Calculated properties

Formula, Case, Theory, Remark, Binding energy (positive if bound) relative to a free NH radical (charge +2 before and after) [eV], Binding energy (positive if bound) relative to a free NH radical (charge +1 before and after) [eV], Binding energy (positive if bound) relative to a free NH radical (Fermi level at the VBM of 4H-SiC) [eV]
an O vacancy with added NH near the interface of nitrided SiO2 on the polar faces of 4H-SiC, "0.9 Å into the amorphous SiO2 from interface 1, the Si face, (0001), of 4H-SiC against nitrided SiO2", HISS, one site in one model; the passivant doesn't stay bonded at the defect; includes a wider rearrangement of the stack; its rebonding leaves an atom further out short of a bond; not checked against measurements, 7.93, 7.47, 7.93